We ran HSE on C7H12O6 [P21] and found that its calculated band gap is 5.79 eV. We ran HSE on triclinic CdO11P4 [No. 2] and found that its calculated band gap is 6.47 eV. We ran r²SCAN on tetragonal Cu2RuSc2 [No. 139] and found that its calculated band gap is 0.00 eV. We ran r²SCAN on orthorhombic MnNi3 [No. 65] and found that its calculated band gap is 0.00 eV. Experimentally, MnNi3 (ordered fcc, Pm-3m) has a band gap of 0 eV (metallic, no gap).